r²SCAN+rVV10 predicts that a free-standing (100) film of 4 cation layers cut from body-centred tetragonal (P42/mnm) AlN (indices based on a 5.3 × 5.3 × 3.1 Å unit cell, bare surfaces) (remark: not checked against measurements) has a mean cation–N bond length for 3-coordinate N at the surface of 1.79 angstrom, an average Bader charge on surface N atoms bonded to 3 cations of -2.35 e, a mean cation–N bond length for 4-coordinate N at the surface of 1.88 angstrom and an average Bader charge on surface N atoms bonded to 4 cations of -2.42 e.